Crystal  Space group  Method  Remark  Mixing enthalpy with respect to P4/mmm TaNi₂Al₃ and P4/mmm TaNi₂Ge₃ [meV atom⁻¹]
AlNi₄Ta₂Ge₅  I4/mmm  HSE06  doubtful: the cell and its end members may not have kept one structure  -26.23